- InMnAgTe3 (Cm, monoclinic), up-up-down spin configuration: B3LYP calculated Eg 1.60 eV
- PbFeTeO6 (P-31m, trigonal): DFT (PBEsol) formation energy per atom -1.12 eV per atom
- C6H4BCl3N2Se (C2/m, monoclinic), pressure: 6 GPa: PET-OMAD-S+D3(BJ) (machine-learned potential) lowest zone-centre optic mode frequency (negative when imaginary) 83.45 cm⁻¹
- Zr2RhNiCu2In2 (P-4m2): optPBE-vdW formation energy per atom -0.39 eV per atom